DFT results

With SevenNet-0 (machine-learned potential), we obtain for Pt2Ni2CuRu3 (I4mm, tetragonal) a cell volume per atom of 13.3 A^3/atom.
Calculations on Sn3Zn2Te5 (R-3m, rhombohedral) (external pressure of 2 GPa) with r2SCAN yield a unit-cell edge length a of 4.252 Å, a unit cell dimension c of 52.60 Å, a crystal density of 6.805 g/cm3, an average nearest-neighbor distance ⟨d_NN⟩ of 2.999 Å, a minimum first-shell coordination distance d_min of Te of 2.899 Å and a longest Te–X distance (X = first-shell neighbor) of 3.105 Å.